Computed values

BaGa2SiZn [Imm2, no. 44] by r2SCAN meta-GGA => mean Bader charge (Ba) 1.21 e, mean Bader charge (Zn) -0.04 e, mean Bader charge (Ga) -0.22 e, mean Bader charge (Si) -0.73 e